DFT results

Task: estimate the SCAN result for zirconium mononitride (ZrN) (P63/mmc, No. 194) (started as P63/mmc).
Answer: density of states within about 0.2 eV of the Fermi energy 0.253 states/eV per atom

Q: What does GFN1-xTB (tight binding) give for WMo3S8 (Imm2)?
A: The electron effective mass m* is 0.84 m₀.

Q: What does r2SCAN meta-GGA give for YSc2AlN4 (R-3m, No. 166)?
A: The density ρ is 4.753 g cm⁻³, the mean distance to the closest neighbouring atom is 2.230 angstrom, the unit cell dimension a is 3.190 angstrom, the cell length c is 31.13 angstrom and the average distance from the Al site to its 6 nearest neighbors is 2.155 angstrom.

Q: What does vdW-DF-cx give for SnSiO4 (P2)?
A: The electron effective mass m* is 0.47 m₀.

When unstrained BN (hexagonal (h-BN), P63/mmc) is measured, the band gap is 5.8 eV (reflection).
Q: What does LDA (VWN) give for hexagonal boron nitride (+1.2% biaxial strain in the (0001) plane)?
A: The calculated band gap is 3.27 eV.

Task: estimate the MACE-MPA-0 (machine-learned potential) result for SrScGaO4 (I4mm, No. 107) (remark: without LO-TO splitting).
Answer: highest phonon wavenumber at q = 0 (without LO–TO splitting) 721 1/cm

Q: What does r2SCAN meta-GGA give for NaLaHfTiO6 (F-43m)?
A: The cell volume per atom is 12.5 Å³/atom.

Task: estimate the rev-vdW-DF2 result for InBN2 (P-6m2, No. 187).
Answer: cell volume per atom 12.1 Å³/atom